Task: estimate the DFT (PBEsol) result for orthorhombic Ag2PbTe3 (Cmc2_1).
Answer: mean density of states in a window of roughly ±0.4 eV centred on E_F 0.583 states/eV per atom

Q: What does PBEsol+SOC give for trigonal Tm2O2Te (P-3m1)?
A: The net spin moment is 0.59 μ_B/atom.

Q: What does DFT (PBEsol) give for tetragonal AgScSiSe4 (I-4)?
A: The Debye temperature from elastic constants is 161.3 K.

Task: estimate the PET-OMat-S+D3(BJ) (machine-learned potential) result for tetragonal La2TiN2Se2 (I4/mmm) (remark: without LO-TO splitting).
Answer: highest Γ-point phonon frequency 460 cm^-1

Task: estimate the rVV10 result for triclinic C22H32Te4 (P-1) (remark: without LO-TO splitting).
Answer: highest Γ-point phonon frequency 3024 cm^-1

Q: What does OFR2 give for FeHf2Si2 (P4/mbm)?
A: The calculated VBM–CBM gap is 0.00 eV.

Q: What does SevenNet-l3i5+D3(BJ) (machine-learned potential) give for rhombohedral In3GaSe3S (R3m)?
A: The frequency of the lowest Γ-point optical mode (negative values denote imaginary frequencies) is 17.11 cm^-1.

Task: estimate the DFT (r2SCAN) result for orthorhombic W3TaB4 (Amm2) ((100) biaxial strain, ε = +2%).
Answer: calculated VBM–CBM gap 0.00 eV

Task: estimate the DFT (r2SCAN) result for monoclinic Co4Ni3Pt (P2/m).
Answer: mean density of states in a window of roughly ±0.2 eV centred on E_F 0.898 states/eV per atom, spin polarization near the Fermi level -69.47 % and highest spin moment of any atom 2.078 Bohr magnetons

Q: What does DFT (r2SCAN) give for tetragonal Sn4PbSe5 (I4/m) (+1.2% axial strain in the [100] direction)?
A: The average volume per atom is 28.0 Å³/atom.

Q: What does r²SCAN+D3(BJ) give for trigonal La2CI2 (P-3m1) (in the Y2CI2 lattice)?
A: The mean NN distance is 2.873 Å and the ⟨d⟩ from the La site to its 3 NNs is 2.659 Å.

Q: What does DFT (PBEsol) give for orthorhombic FeCo2B (Pnma)?
A: The net spin moment is 1.11 μ_B/atom.